formula  space group  theory  result
hafnium nickel copper antimonide Hf4NiCuSb2  No. 6  r²SCAN  average net Bader charge per Hf atom 1.42 e; average net Bader charge per Ni atom -1.54 e; average net Bader charge per Cu atom -1.37 e; average net Bader charge per Sb atom -1.38 e
V-Mo-Cr compound V5MoCr4  No. 123  r²SCAN  average net Bader charge per V atom 0.48 e; average net Bader charge per Mo atom -0.72 e; average net Bader charge per Cr atom -0.43 e
K2UGeO6  P42/m  r²SCAN  average net Bader charge per K atom 0.87 e; average net Bader charge per U atom 3.05 e; average net Bader charge per Ge atom 2.43 e; average net Bader charge per O atom -1.20 e
Mg-In-Sn compound Mg2In3Sn  No. 69  r²SCAN  average net Bader charge per Mg atom 1.45 e; average net Bader charge per In atom -0.60 e; average net Bader charge per Sn atom -1.10 e
La2Ni3RhSi4  P-4m2  r²SCAN  average net Bader charge per La atom 1.52 e; average net Bader charge per Ni atom -0.62 e; average net Bader charge per Rh atom -1.08 e; average net Bader charge per Si atom -0.02 e
CsZnVP6O18  P1  r2SCAN+U  average net Bader charge per Cs atom 0.94 e; average net Bader charge per Zn atom 1.50 e; average net Bader charge per V atom 2.10 e; average net Bader charge per P atom 3.88 e; average net Bader charge per O atom -1.55 e
RuO2  Pa-3  r²SCAN  average net Bader charge per Ru atom 1.84 e; average net Bader charge per O atom -0.92 e
Ca2Pd7P4  Pmn21  r²SCAN  average net Bader charge per Ca atom 1.45 e; average net Bader charge per Pd atom -0.21 e; average net Bader charge per P atom -0.35 e